TlRhS₂ (R3̄m, No. 166); r2SCAN+rVV10; bulk modulus 78 GPa
Nb4WC5 (I4/m); r2SCAN; bulk modulus 326 GPa
BaCo2Si2 (I4/mmm); r2SCAN; bulk modulus 78 GPa
KCo₂S₂ (I4/mmm, No. 139); r2SCAN; bulk modulus 53 GPa
KLiSiAs₂ (Fddd, No. 70); r2SCAN; bulk modulus 22 GPa
Ta₂Si₃As (P4/nmm, No. 129); r2SCAN; bulk modulus 174 GPa
Cu₂₉Be₃Ge₄ (C2/m, No. 12); r2SCAN; bulk modulus 154 GPa
Ba₃Ge₂Si₂Te (I4̄2m, No. 121); r2SCAN+rVV10; bulk modulus 33 GPa